Simulation summary

crystal & symmetry & functional & remark & excess enthalpy over a mechanical mixture of Fm$\bar{3}$m SrO and Fm$\bar{3}$m SrS [meV per atom] \\
\hline
Sr4S3O & Pm-3m & DFT (LDA) & doubtful: the cell and its end members may not have kept one structure & 177.3 \\